[HSE06] CaRhZn intermetallic (space group C2/m, No. 12): N(E) within ~0.4 eV of E_F = 0.370 states/eV per atom
[PET-OMAD-S (machine-learned potential)] Nb3V2C2N3 (space group P3m1), neutral C vacancy (next to 3 Nb and 3 V), 40-atom cell, from the pure elements: E_f = 1.55 eV
[r2SCAN] TiNbNi2 intermetallic (space group Imma, No. 74): mass density = 7.746 g/cc, ⟨d_NN⟩ = 2.533 Å, cell length a = 4.379 Å, cell length b = 4.385 Å, c = 11.53 Å, average bond length from Ti to its 14 closest atoms = 2.839 Å
[r2SCAN] MgAg2GaF7 (space group Imma), Cl substituting for F (next to 1 Ga), 1 in 28: substitution energy = 1.69 eV
[r2SCAN] Ba2SrS3 (space group Immm), (010) surface, 9.3 Å film: ionisation energy = 4.49 eV
[HSE06] Ir3RhAl4 intermetallic (space group I4/mmm, No. 139), (100) slab, 8.4 Å film: computed electronic band gap = 0.00 eV
[HSEsol] PoHgSe2 (space group C2/m, No. 12), 2D form, 1 layer: computed smallest direct gap = 2.186 eV
[r2SCAN+SOC] NbMo7 (space group R-3m), Ta substituting for Nb, 1 in 4: N(E) within ~0.4 eV of E_F = 0.507 states/eV per atom
[PBEsol] Sr2CuO3 (distrontium copper trioxide) (space group Immm, No. 71), Cd atom occupying a Sr lattice site (Cd_Sr), 1 in 10: substitution energy = 4.17 eV
[PBEsol] Sc3Zr3MnAs2 (space group P31m), Na substituting for Zr, 1 in 9: N(E) within ~0.4 eV of E_F = 1.000 states/eV per atom
[HSE12s] SnCdSCl2 (space group Cmcm, No. 63): computed smallest direct gap = 3.340 eV, hole effective mass (harmonic mean over directions) = 1.589 m_e
[rev-vdW-DF2] PtZrSe2Te2 (space group Cm, No. 8): volume per atom = 25.5 Å³ per atom